DFT results

Q: What does r²SCAN give for an O atom (bonded to 1 In, 1 Ga and 2 Zn; 2.79 Å from the defect) at an O vacancy holding one H (charge +1; as H on metal; the missing O was bonded to 1 In, 1 Ga and 1 Zn; nearest metals Zn at 1.9 Å, In at 2.2 Å, Zn at 2.7 Å, Ga at 2.9 Å and In at 3.2 Å) in low-density a-InGaZnO4 model with ρ = 5.24 g·cm⁻³ (remark: such values missed their lab check; a learned potential made the glass; the sign means little, as η is near 1)?
A: The C_Q(¹⁷O) is 2.52 MHz and the quadrupolar asymmetry is 0.92.

Q: What does LAK on r2SCAN geometries give for an O atom (bonded to 3 In and 1 Ga; 2.67 Å from the defect) at interstitial H (charge -1; as H on metal; nearest metals In at 1.8 Å, In at 2.1 Å, Ga at 3.3 Å, Zn at 3.4 Å and In at 3.6 Å) in amorphous In-Ga-Zn-O (In:Ga:Zn = 2:2:1) (remark: such values missed their lab check; a learned potential made the glass; usually not the lowest form at this charge; the sign means little, as η is near 1)?
A: The C_Q(¹⁷O) is -1.93 MHz.